First-principles data

Task: estimate the HSE06 hybrid DFT result for a substitutional Lu impurity at the Hf site paired with a substitutional Lu impurity at the Hf site in baddeleyite-type HfO$_{2}$ (charge -1, spin 1/2, about C1 symmetry, nucleus: Lu with 7 O at 2.16 to 2.29 Å, part of the defect, 2.23 Å from the atom with the most spin) (remark: this charge is never the stable one).
Answer: integrated spin magnetization in the atom's Voronoi volume -0.002 electrons, PAW-sphere s spin population of the atom -0.001 electrons, integrated p spin density inside the atomic PAW sphere -0.001 electrons, integrated d spin density inside the atomic PAW sphere -0.006 electrons and f-electron spin density integrated over the atomic PAW sphere 0.004 electrons